When N on O's site in bixbyite In2O3 (space group Ia-3) (charge +2, spin 1/2, about C1 symmetry, nucleus: O with 4 In at 2.16 to 2.23 Å, 2.71 Å from the atom with the most spin) is calculated with r2SCAN on HSE06 geometries (remark: in a test radical the isotropic part was over 25% off the all-electron value), the isotropic ¹⁷O hyperfine constant A_iso is -16.7 MHz and the ¹⁷O anisotropic hfi parameter (A∥ − a)/2 is -8.80 MHz.

We ran HSE06 on r2SCAN geometries on AlN (space group P63mc) doped with 1.3×10²¹ cm⁻³ In (2.78% of the Al sublattice) (neutral dopants in a periodic supercell, undoped r2SCAN lattice parameters, without SOC) (remark: not checked against measurements) and found that its conduction band velocity renormalization v/v_undoped at the nominal Fermi level for one electron per dopant (corrected for Brillouin-zone folding) is 0.91, its spectral weight of the unfolded conduction band at the level corresponding to one electron per dopant is 66 %, its fraction of conduction-band weight on indium at the level one electron per dopant would fill to is 19 % and its pre-doping CB weight on the replaced atom at EF for 1 e⁻ per dopant is 2.0 %.